First-principles data

Within GGA-PBEsol, HfGaInZnN4 (Pm, #6) is found to have a G_Hill of 56.06 GPa, a Young's modulus (Voigt–Reuss–Hill average) of 149.7 GPa, a Hill-averaged Poisson ratio of 0.335, a polycrystalline longitudinal sound velocity of 5.477 km/s and a transverse elastic wave velocity in the polycrystal of 2.728 km/s.
Within GGA-PBEsol, Ga4BAs4Sb (R3m, #160) is found to have a G_Hill of 39.40 GPa, a Young's modulus (Voigt–Reuss–Hill average) of 99.50 GPa, an elastic stiffness coefficient c11 of 119.7 GPa, an elastic stiffness coefficient c12 of 46.15 GPa, an elastic stiffness coefficient c13 of 36.12 GPa and an elastic stiffness coefficient c33 of 154.9 GPa.
Al3InSe4 (Pm-3m) was studied in MACE-MPA-0 (machine-learned potential), where its G_Hill equals 22.40 GPa, its Young's modulus (Voigt–Reuss–Hill average) equals 58.87 GPa, its frequency of the highest optical mode at Γ in the computed cell equals 169.8 cm⁻¹, its mixing energy relative to InSe and AlSe in the Fm-3m structure equals 44.74 meV atom⁻¹, its Hill-averaged Poisson ratio equals 0.314 and its polycrystalline longitudinal sound velocity equals 4.138 km/s.
Ni2TaSi2 (I4/mmm, #139) was studied in PET-OMAD-S (machine-learned potential), where its G_Hill equals 66.42 GPa, its Young's modulus (Voigt–Reuss–Hill average) equals 179.7 GPa, its elastic stiffness coefficient c11 equals 248.5 GPa, its elastic stiffness coefficient c12 equals 181.2 GPa, its elastic stiffness coefficient c13 equals 171.1 GPa and its elastic stiffness coefficient c33 equals 295.0 GPa.